According to DFT-PBE, Sn7Si5 (space group Cm) has a density of states N(E) averaged over approximately E_F ± 0.4 eV of 0.099 states/eV per atom. According to PBE+D3, Ga3PAsSb (space group Imm2) has an electron effective mass m* of 0.04 m0. According to DFT-PBEsol, ZrS2 (space group Pca21) (+0.75% uniaxial strain along [100]) has a V/N of 19.5 Å^3/atom. According to DFT-PBE, ordered ZnSe0.5S0.5 (space group P3m1) has a hole effective mass (harmonic mean over directions) of 0.327 m0. Experiment gives MnBi (low-temperature phase, NiAs type, P63/mmc) at ambient pressure a band gap of 0 eV (metallic, no gap). According to revTPSS, MnBi (manganese bismuth) (space group P63/mmc) (under 4.5 GPa) has a calculated VBM–CBM gap of 0.00 eV. According to MACE-MPA-0 (machine-learned potential), GaCu3 (space group Pm-3m) has a V/N of 12.7 Å^3/atom. According to DFT-PBE, Ge2SnN4 (space group Pm) has a calculated min. direct gap of 1.103 eV. At the DFT-PBEsol level, NbSnC2 (space group P-3m1) shows a D_calc of 6.829 g/cm^3, a mean NN distance of 2.104 angstrom, a lattice constant a of 3.642 angstrom, a cell length c of 9.975 angstrom and an average Sn-site bond length (5 nearest neighbors) of 2.304 angstrom. At the r2SCAN+D3(BJ) level, As4SeO (space group Pc) (under 2 GPa) shows a V/N of 19.3 Å^3/atom. At the DFT (r2SCAN) level, ordered In0.5Ga0.25Al0.25N (space group P3m1) (ordered, space group P3m1, 10% unlike pairs) (remark: doubtful: it includes the strain energy of another functional's geometry) shows a configurational energy relative to the ordered P3m1 structure containing 20% unlike pairs of -4.442 meV/atom. At the MACE-MPA-0 (machine-learned potential) level, LaNaOS (space group P4/nmm) shows a V/N of 20.0 Å^3/atom. According to DFT (LDA), Zr2S3Se (space group P3m1) has a hole effective mass (harmonic mean over directions) of 0.285 m0. At the RPBE level, LaFeAl2O6 (space group Fm-3m) (remark: not the ground state) shows a highest spin moment of any atom of 3.698 μ_B. According to DFT-PBE, ordered AlTe0.5Se0.25S0.25 (space group Pm) has a V/N of 29.2 Å^3/atom. According to LAK, BaAg2GeS4 (space group I-42m) (+3% (001) biaxial strain) has an electron effective mass m* of 0.25 m0. According to DFT-PBEsol, ordered In0.5Ga0.5Se (space group I222) (-1% [010] uniaxial strain) has a total energy per atom referenced to zero strain of 0.388 meV/atom and a stress along the uniaxial loading direction (positive for tension) of -0.442 GPa. At the DFT (LDA) level, Mo2CoPdSi2 (space group R-3m) (on the lattice of Mo2CoNiSi2) shows a calculated VBM–CBM gap of 0.00 eV. According to DFT (r2SCAN), MgZn3P2S (space group P4/mmm) has a density of states N(E) averaged over approximately E_F ± 0.2 eV of 0.323 states/eV per atom. At the PBE+D3 level, Bi2Te3 (bismuth telluride) (space group R-3m) (under biaxial strain of +1% in the (0001) plane, other dimensions fixed) shows a total energy per atom referenced to zero strain of 1.958 meV/atom and a direction-averaged in-plane stress σ_ip (positive for tension) of 0.883 GPa. At the DFT-PBEsol level, Na3AlP2 (space group C2/c) (remark: doubtful: it relaxed to a cell whose proportions differ from the given one's by over 8%) shows a calculated VBM–CBM gap of 1.42 eV. According to DFT-PBEsol, InAs (indium arsenide) (space group Cmcm) has a density of states N(E) averaged over approximately E_F ± 0.4 eV of 0.387 states/eV per atom and an E − E(P4/mmm) of -207.5 meV/atom. According to DFT-PBE, NbSbO5 (space group Cc) has a heat of formation of -2.00 eV/atom. According to DFT-PBE, ordered MnSe0.75Te0.25 (space group Pmm2) (remark: doubtful) has a heat of formation of -0.32 eV/atom. According to DFT-PBEsol, FeCoPdCu (space group Pmmm) has a D_calc of 9.787 g/cm^3, a mean NN distance of 2.519 angstrom, a lattice constant a of 3.493 angstrom, a lattice parameter b of 3.629 angstrom, a cell length c of 3.811 angstrom and an average Cu-site bond length (12 nearest neighbors) of 2.578 angstrom.